Simulation summary

Crystal & Space group & Method & net spin moment [μB/atom] \\
\hline
trigonal CoNi$_{3}$Cu$_{2}$ & P-3m1, No. 164 & r2SCAN & 0.64 \\
tetragonal YbRuRhGe$_{2}$ & I-4m2, No. 119 & r2SCAN & 0.04 \\
rhombohedral Ag$_{6}$TeF$_{12}$ & R-3, No. 148 & r2SCAN & 0.11 \\
Na3Np2PuSe6 & C2/m & r2SCAN+rVV10 & 1.08 \\
rhombohedral Sr$_{2}$CaNi$_{9}$ & R-3m, No. 166 & r2SCAN & 0.27 \\
trigonal KLiSbBr$_{6}$ & P312, No. 149 & r2SCAN+rVV10 & 0.00 \\
tetragonal Ti$_{5}$CrFe$_{4}$ & P4/mmm, No. 123 & r2SCAN & 0.14 \\
tetragonal Ti$_{4}$Co$_{5}$Ga & P4/mmm, No. 123 & r2SCAN & 0.40 \\
monoclinic Cs$_{3}$Cu$_{2}$HgF$_{9}$ & C2, No. 5 & r2SCAN+U & 0.00 \\
hexagonal VCoB & P-62m, No. 189 & r2SCAN & 0.54 \\
tetragonal CeRhAl$_{4}$Si$_{2}$ & P4/mmm, No. 123 & r2SCAN & 0.00 \\
orthorhombic MgFeB$_{4}$ & Pbam, No. 55 & r2SCAN & 0.00 \\